DFT results

Task: estimate the HSE06+D3 result for C3BrN (space group No. 11) (at 3 GPa).
Answer: calculated band gap 4.31 eV

Task: estimate the DFT (r2SCAN) result for PdNiCuSn intermetallic (space group No. 47) (+2.4% shear strain between [001] and [010]).
Answer: calculated band gap 0.00 eV

Task: estimate the DFT (LDA) result for Rb2SeCl6 (space group No. 225).
Answer: calculated band gap 2.56 eV

Task: estimate the TM result for Sc3Sb2Te (space group No. 194).
Answer: calculated band gap 0.00 eV